First-principles data

1. orthorhombic BaNb₂O₆ in #60: MACE-MPA-0 (machine-learned potential) bulk modulus K 71 GPa
2. monoclinic Sr₂LuSbO₆ in #12: MACE-MPA-0 (machine-learned potential) bulk modulus K 137 GPa
3. Pd2S3 in R-3: PET-OMAD-S (machine-learned potential) bulk modulus K 68 GPa
4. monoclinic La₂CoAg in #11: PET-OMat-S (machine-learned potential) (remark: doubtful: it relaxed to a cell whose proportions differ from the given one's by over 8%) bulk modulus K 46 GPa
5. tetragonal CrSb₂O₆ in #136: PET-OMat-S (machine-learned potential) bulk modulus K 162 GPa
6. monoclinic Sr₂CdO₂I₂ in #12: r2SCAN+rVV10 bulk modulus K 39 GPa
7. rhombohedral CaY₃In₈ in #160: PET-OMAD-S (machine-learned potential) bulk modulus K 59 GPa
8. tetragonal La₂FeIr₄Si₃ in #115: GGA-PBEsol (remark: not the ground state) bulk modulus K 178 GPa
9. orthorhombic ordered Mg₀.₄Cd₀.₄Zn₀.₂Se in #44: PET-OMat-S (machine-learned potential) bulk modulus K 47 GPa
10. triclinic C₄H₅NO₄Te in #2: rVV10 bulk modulus K 13 GPa
11. tetragonal Pd₂Ga in #140: r²SCAN bulk modulus K 155 GPa
12. Au2CuGa in P4/mmm: GGA-PBEsol bulk modulus K 150 GPa
13. monoclinic W₂Au in #12: r²SCAN bulk modulus K 242 GPa
14. rhombohedral Ba₄Pd₄Li₃AgZn₄ in #160: GGA-PBEsol bulk modulus K 42 GPa
15. triclinic Na₂Mo₂O₇ in #2: GGA-PBEsol bulk modulus K 46 GPa
16. trigonal Cu₃Pt₂Ni in #156: SevenNet-l3i5 (machine-learned potential) bulk modulus K 215 GPa
17. trigonal CaZrSeO₆ in #149, with the lattice vectors of CaZrTeO₆: BEEF-vdW bulk modulus K 71 GPa
18. tetragonal Zr₆RuRh in #139: HSE bulk modulus K 127 GPa
19. tetragonal GaBN₂ in #115: MACE-MPA-0 (machine-learned potential) bulk modulus K 234 GPa
20. L12 PtCo₃: GGA-PBEsol bulk modulus K 236 GPa
21. trigonal SrTeWO₆ in #143, with the lattice vectors of BaTeWO₆: r²SCAN bulk modulus K 42 GPa
22. hexagonal MoPt₇ in #187: HSE bulk modulus K 284 GPa
23. LuScSb in I4/mmm: r²SCAN bulk modulus K 76 GPa
24. SnGe2 in C2221: SevenNet-0 (machine-learned potential) bulk modulus K 45 GPa